Simulation summary

According to ωB97M-V/SMD//B3LYP-D4 with no outer waters, the aqueous conversion of [Sr(C6H5O7)(H2O)5]⁻ (dodecahedral, singlet, ligand bound by 1 alcohol OH and 2 carboxyl O, protonated at coordinated alcohol O) to [Sr(C6H5O7)(H2O)6]⁻ (square antiprismatic, singlet, ligand bound by 2 carboxyl O, protonated at alcohol O) (balanced by liquid water; ligand, in any protonation state: citrate) (remark: not checked against measurements) has a standard Gibbs energy change (ΔG°, 25 °C) of 14.7 kJ mol⁻¹. According to transition-state theory on r2SCAN+rVV10, the ligand transfer F* + AlH(CH3)2 → H* + AlF(CH3)2, which hands H to a top Ga atom (originally bonded to 3 F and 2 O) on fluorinated β-Ga2O3(010), with 11.6 F per nm² (1.37 nm² cell) (remark: this method missed its lab check on barriers; a lower path may exist; the products lie above the transition state; the surface is metastable, as it has a lower form) has a common logarithm of the elementary-step rate constant in s⁻¹ at 150 °C, referenced to the adsorbed state of 6.8, a common logarithm of the elementary-step rate constant in s⁻¹ at 250 °C, referenced to the adsorbed state of 7.9 and a common logarithm of the elementary-step rate constant in s⁻¹ at 350 °C, referenced to the adsorbed state of 8.7. At the PBEsol on HSE06 geometries level, Mn on Si's site in β-Si3N4 (P63/m) (charge +1, spin 1, about Cs symmetry, nucleus: N with 2 Si at 1.75 to 1.76 Å and 1 Mn at 1.78 Å, 1.78 Å from the atom with the most spin, mean of 2 alike) shows an isotropic hyperfine parameter A_iso of ¹⁴N of -1.30 MHz, a ¹⁴N anisotropic hyperfine constant b (A∥ = a + 2b) of 2.02 MHz, a ¹⁴N quadrupole coupling constant e²qQ/h of -1.53 MHz and a Voronoi spin population of the atom of 0.086 electrons. According to r2SCAN+rVV10, Al-doped tetragonal (P42/nmc) Hf0.5Zr0.5O2 with Al on 12.5% of cation sites and compensating vacancies on 3.12% of O sites (stress-free, one quasi-random Hf14Zr14Al4O62 cell) (remark: the tetragonal cell is distorted, and is tetragonal only on average) has an effective coordination number of aluminum of 4.3, an average bond distance of Al to its bonded neighbors of 1.828 angstrom, an effective coordination number of hafnium of 6.5, an average bond distance of Hf to its bonded neighbors of 2.124 angstrom, an effective coordination number of zirconium of 6.8 and an average bond distance of Zr to its bonded neighbors of 2.149 angstrom. According to PBEsol ΔSCF on r2SCAN+rVV10 geometries, a surface Co atom (bonded to 9 Co, and to F and Cl of the adsorbate; 0.2 Å above the adsorbate-free surface's top heavy atom) beside reacted ClF3 (split into Cl (on Co) and 3 × F (on Co)) on pristine Co(0001) (coverage 1.19 per nm²) (remark: its lab check passed, but had no case like this; other products may be lower; about the mean of a spin-split line) has a ΔBE(Co 2p3/2) vs. the substrate peak of -0.23 eV. At the transition-state theory with Eckart tunneling on r2SCAN-D4//ωB97X-D3(BJ) level, the gas-phase reaction MoOF4 + cyclo[NHSiH2NHSiH2] → MoO(NHSiH2NHSiH2F)F3 (second reactant: a molecular model of a silazane ring of two Si; surface modeled: silicon nitride) (remark: not checked against measurements; a structure keeps a stray imaginary mode; overstated, as the saddle lies below the reactants) shows a log₁₀[k_∞(100 °C)/(cm³ molec⁻¹ s⁻¹)] of -10.7, a log₁₀[k_∞(200 °C)/(cm³ molec⁻¹ s⁻¹)] of -11.6, a log₁₀[k_∞(300 °C)/(cm³ molec⁻¹ s⁻¹)] of -12.2 and a log₁₀[k_∞(400 °C)/(cm³ molec⁻¹ s⁻¹)] of -12.6. According to ωB97M-V/SMD//B3LYP-D4 with 12 explicit outer waters, the complexation equilibrium [Ni(H2O)6]²⁺ + Cl⁻ ⇌ [NiCl(H2O)5]⁺ + H2O in water (remark: this method missed its lab check; the method's mean absolute error on like measurements is 1.8 log units) has a log stability constant (log₁₀ K) at 25 °C of 0.4 and a Δ_rG° at 25 °C of -2.0 kJ mol⁻¹. According to transition-state theory on HSE06-D3(BJ)//r2SCAN+rVV10, the reaction Ru(C6H6)(chd) → RuC12H14(H)* (in which its Ru-C bond parts, with what it took from the surface in brackets; Ru(C6H6)(chd) = (benzene)(1,3-cyclohexadiene)ruthenium) on Si(100)-(2×1) with H-Si-Si-H surface dimers (one H per dimer atom) (1.18 nm² cell, gas at 10 Pa) (remark: r2SCAN+rVV10 missed its lab check on sticking probabilities; a lower path may exist; the product can fall back, so it assumes a further step that takes 1 s; with estimated vibrations) has a log10 of the net rate per site in s⁻¹ at 150 °C, for this reaction in the absence of competing ones of -10.3, a log10 of the net rate per site in s⁻¹ at 250 °C, for this reaction in the absence of competing ones of -10.5, a log10 of the net rate per site in s⁻¹ at 350 °C, for this reaction in the absence of competing ones of -11.2 and a log10 of the net rate per site in s⁻¹ at 450 °C, for this reaction in the absence of competing ones of -11.7.